DFT results

With r2SCAN, we obtain for RhZnIn2 [P42/mnm] a formation enthalpy of -0.39 eV/atom.